MS-PBEl run on Mg2Pd5Ag3Au2 (Cm) (remark: doubtful: it includes the strain energy of another functional's geometry) finished: energy of mixing from Mg2Pd5Au5 and Mg2Pd5Ag5 in the C2/m structure = -14.53 meV/atom